[r2SCAN+rVV10] BaCdInBi2 (space group P63/mmc, No. 194): modulus of rigidity = 17 GPa, Young's modulus (Y) = 43 GPa
[r2SCAN] Ca5ZnO6 (space group C2/m, No. 12): modulus of rigidity = 70 GPa, Young's modulus (Y) = 176 GPa
[r2SCAN+U] Ni2MoO4 (space group Fd-3m, No. 227): modulus of rigidity = 54 GPa, Young's modulus (Y) = 147 GPa
[r2SCAN] MoCr3H4 (space group P63/mmc, No. 194): modulus of rigidity = 101 GPa, Young's modulus (Y) = 238 GPa
[r2SCAN] MnCoNi2Ge2 (space group P-3m1): modulus of rigidity = 72 GPa, Young's modulus (Y) = 188 GPa
[r2SCAN] ScCoPdIn (space group P4/nmm, No. 129): modulus of rigidity = 60 GPa, Young's modulus (Y) = 155 GPa
[r2SCAN+rVV10] KCrTeSe (space group F-43m, No. 216): modulus of rigidity = 29 GPa, Young's modulus (Y) = 73 GPa
[r2SCAN+U] Fe2GaCrO6 (space group Cm, No. 8): modulus of rigidity = 70 GPa, Young's modulus (Y) = 185 GPa
[r2SCAN+U] YTi2O5 (space group Pmn21, No. 31): modulus of rigidity = 51 GPa, Young's modulus (Y) = 131 GPa
[r2SCAN+U] La2FeVO6 (space group P21/c, No. 14): modulus of rigidity = 74 GPa, Young's modulus (Y) = 193 GPa
[r2SCAN] CrFe2NiB4 (space group Pmma): modulus of rigidity = 179 GPa, Young's modulus (Y) = 439 GPa
[r2SCAN] ScTa2Os5B2 (space group P4/mbm, No. 127): modulus of rigidity = 155 GPa, Young's modulus (Y) = 396 GPa
[r2SCAN+rVV10] CaLaThB3N6 (space group P-1, No. 2): modulus of rigidity = 57 GPa, Young's modulus (Y) = 150 GPa
[r2SCAN+U] Cu2Ni3O5 (space group C2/m, No. 12): modulus of rigidity = 79 GPa, Young's modulus (Y) = 208 GPa
[r2SCAN] CuP3Se2S6 (space group P21212, No. 18): modulus of rigidity = 15 GPa, Young's modulus (Y) = 37 GPa
[r2SCAN+rVV10] Pb2BiInTeSe3 (space group Pmmm): modulus of rigidity = 22 GPa, Young's modulus (Y) = 58 GPa